Computed values

| formula | system | theory | remark | result |
|---|---|---|---|---|
| gaseous ZnMe(OAc)⁺ | doublet, cation of: (acetato)(methyl)zinc | ωB97X-D3(BJ) | - | E$_{ZPE}$ 2.298 eV |
| gaseous Y(EtCp)2⁻ | singlet, anion of: bis(ethylcyclopentadienyl)yttrium | ωB97X-D3(BJ) | - | E$_{ZPE}$ 7.642 eV |
| gaseous GeMe2(CF3)⁻ | singlet, anion of: dimethyl(trifluoromethyl)germanium | ωB97X-D3(BJ) | - | E$_{ZPE}$ 2.313 eV |
| gaseous MePO3H2 | name: methylphosphonic acid | ωB97X-D3(BJ) | - | E$_{ZPE}$ 1.963 eV |
| gaseous AlF3(PMe3) | name: trifluoro(trimethylphosphine)aluminium | ωB97X-D3(BJ) | - | E$_{ZPE}$ 3.357 eV |
| gaseous RuO2Br2 | name: dibromodioxoruthenium | ωB97X-D3(BJ) | - | E$_{ZPE}$ 0.232 eV; harmonic wavenumber of the lowest-frequency vibration 98 cm^-1; highest harmonic frequency ω$_{max}$ 1078 cm^-1 |
| gaseous NbF⁻ | quartet, anion of: niobium monofluoride | ωB97X-D3(BJ) | a ground state's spin is unsure | E$_{ZPE}$ 0.035 eV; ω$_e$ 560 cm^-1 |
| gaseous GeHBr2⁺ | singlet, cation of: dibromogermyl radical | ωB97X-D3(BJ) | - | E$_{ZPE}$ 0.266 eV |
| gaseous Ge(NH2)3 | name: triamidogermanium | ωB97X-D3(BJ) | - | E$_{ZPE}$ 2.110 eV |
| gaseous AgCl(N2) | name: chloro(dinitrogen)silver | ωB97X-D3(BJ) | - | E$_{ZPE}$ 0.226 eV; harmonic wavenumber of the lowest-frequency vibration 60 cm^-1; highest harmonic frequency ω$_{max}$ 2502 cm^-1 |
| gaseous Rh(MeCp)(C2H4)2⁺ | doublet, cation of: bis(ethylene)(methylcyclopentadienyl)rhodium | ωB97X-D3(BJ) | - | E$_{ZPE}$ 6.062 eV |
| gaseous SeMe(CF3)⁻ | doublet, in loosely held pieces, anion of: methyl(trifluoromethyl)selenium | ωB97X-D3(BJ) | - | E$_{ZPE}$ 1.203 eV |
| gaseous BN⁻ | doublet, anion of: boron mononitride | ωB97X-D3(BJ) | - | E$_{ZPE}$ 0.109 eV; ω$_e$ 1763 cm^-1 |
| gaseous SCl2⁺ | doublet, cation of: sulfur dichloride | ωB97X-D3(BJ) | - | E$_{ZPE}$ 0.094 eV |
| gaseous HfCp2Br2 | name: dibromobis(cyclopentadienyl)hafnium | ωB97X-D3(BJ) | - | E$_{ZPE}$ 4.719 eV |
| gaseous ZnCl(OSiH3)⁺ | doublet, cation of: chloro(siloxo)zinc | ωB97X-D3(BJ) | - | E$_{ZPE}$ 0.733 eV; highest harmonic frequency ω$_{max}$ 2341 cm^-1 |